Calculated properties

MACE-MPA-0 (machine-learned potential) run on IrNi3Si2 (Pmc2_1, No. 26), nickel-site iron (FeNi) (next to 8 Ni and 5 Si), site fraction 1/12 finished: energy of substitution = 0.39 eV
rVV10 run on Mo2S3Te (P2/m), sheet, 1 layer (remark: doubtful) finished: electron affinity χ = 4.80 eV
DFT-LDA run on Zr3GeSi (C2/m), In substituting for Si, 1 in 6 finished: N(E) within ~0.4 eV of E_F = 0.742 states/eV per atom
HSE06 hybrid DFT run on AgBiOSe (P4/nmm, No. 129), (101) surface plane, slab thickness = 11.0 Å finished: calculated lowest direct bandgap = 1.002 eV
HSE06 hybrid DFT run on CuCo2As2O8 (P-1, No. 2), (001) surface plane, slab thickness = 6.2 Å finished: electron affinity χ = 5.25 eV
DFT (PBEsol) run on Zn5CdSnO8 (Immm, No. 71) finished: calculated electronic band gap = 0.39 eV
HSE06 hybrid DFT run on Pd (Fm-3m), Ge substituting for Pd, 1 in 27 finished: N(E) within ~0.4 eV of E_F = 1.165 states/eV per atom
r2SCAN meta-GGA run on Ta4C2SbAs (P-6m2), Si substituting for As, 1 in 4 finished: lattice constant a = 3.342 Å, c = 12.34 Å, ⟨d_NN⟩ (dopant site, 6-fold coordination) = 2.627 Å, relative change in volume per atom = -0.445 %
DFT (PBEsol) run on Ti6PdSn (Pm-3, No. 200), neutral vacant titanium site (VTi), relative to the pure elements, supercell of 32 atoms finished: defect formation energy = 2.40 eV
HSE06 hybrid DFT run on TaWCr2 (Fm-3m, No. 225), chromium-site iron (FeCr), site fraction 1/16 finished: N(E) within ~0.4 eV of E_F = 0.499 states/eV per atom
r2SCAN meta-GGA run on stannite Cu2ZnSnS4, zinc-site silver (AgZn), site fraction 1/4 finished: lattice constant a = 5.423 Å, c = 10.89 Å, ⟨d_NN⟩ (dopant site, 4-fold coordination) = 2.487 Å, relative change in volume per atom = 1.083 %
r2SCAN meta-GGA run on ThHg3 (P6_3/mmc, No. 194), mercury-site gold (AuHg), site fraction 1/18 finished: N(E) within ~0.4 eV of E_F = 0.593 states/eV per atom
DFT (PBEsol) run on Sc3CuZn3Si2 (P-62m, No. 189), (10-10) surface plane, slab thickness = 16.6 Å finished: γ_surf = 1.83 J m-2
r2SCAN meta-GGA run on Zr6GeBi2 (P-62m), (10-10) surface, 13.2 Å film finished: work function Φ = 3.73 eV
HSE12s run on Y6AsSe5 (C2/m), (010) surface, 12.1 Å film (remark: doubtful: it includes the strain energy of another functional's geometry) finished: γ_surf = 0.87 J m-2
vdW-DF2 run on CsLiMgS2 (C2/m, No. 12), neutral vacant cesium site (VCs), cell size N_atoms = 30 finished: net magnetic moment of the simulation cell (spin only) = 1.001 Bohr magnetons, largest on-site spin moment = 0.083 Bohr magnetons
r2SCAN+rVV10 run on Ca2SiO4 (C2/c, No. 15), (001) surface plane, slab thickness = 11.9 Å (remark: doubtful: it includes the strain energy of another functional's geometry) finished: γ_surf = 0.92 J m-2
HISS run on Ga5P2AsSb2 (Imm2, No. 44), (100) surface plane, slab thickness = 8.1 Å finished: valence band maximum below the vacuum level = 5.27 eV
r2SCAN meta-GGA run on RuPt2Ni2Al5 (P4mm, No. 99), neutral vacant nickel site (VNi) (14-fold site), cell size N_atoms = 40 finished: N(E) within ~0.4 eV of E_F = 0.372 states/eV per atom
GAM run on Cu2GeTe3 (Imm2), (010) surface, 6.3 Å film finished: N(E) within ~0.2 eV of E_F = 0.316 states/eV per atom
vdW-DF2 run on HfFe2B2 (I4/mmm, No. 139), neutral vacant iron site (VFe), relative to the pure elements, supercell of 40 atoms (remark: doubtful: it includes the strain energy of another functional's geometry) finished: defect formation energy = 1.20 eV
HSE06 hybrid DFT run on CaMg5Ag2 (Immm), (100) surface, 9.0 Å film (remark: doubtful: it includes the strain energy of another functional's geometry) finished: γ_surf = 0.73 J m-2
r2SCAN+SOC run on ordered Ba0.5Ca0.5F (R-3m, No. 166), (10-10) surface plane, slab thickness = 3.8 Å (remark: doubtful) finished: work function Φ = 2.52 eV
PET-OMat-S (machine-learned potential) run on LaCoGa6 (P4/mmm, No. 123), neutral vacant gallium site (VGa) (next to 2 Co and 3 Ga), relative to the pure elements, supercell of 32 atoms finished: defect formation energy = 1.38 eV